DFT results

formula & symmetry & system & theory & result \\
\hline
Hf2TiSe3Te3 & P3m1 & at 1.5 GPa & r²SCAN & density of states within about 0.2 eV of the Fermi energy 0.230 states/eV per atom \\
tetragonal Al₃ZnY₄ & P4/mmm, no. 123 & - & r²SCAN & density of states within about 0.2 eV of the Fermi energy 0.437 states/eV per atom \\
hexagonal MoNbS₂Se₂ & P6̄m2, no. 187 & - & rVV10 & density of states within about 0.2 eV of the Fermi energy 0.611 states/eV per atom; arithmetic mean of the Voigt and Reuss shear moduli 26.55 GPa; Young's modulus (Voigt–Reuss–Hill average) 67.93 GPa; elastic modulus C11 162.9 GPa; elastic modulus C12 49.33 GPa; elastic modulus C13 13.51 GPa \\
cubic Rh₆Sc₂B & Fm3̄m, no. 225 & cell parameters taken from Ti₂Rh₆B & r²SCAN & density of states within about 0.2 eV of the Fermi energy 0.547 states/eV per atom \\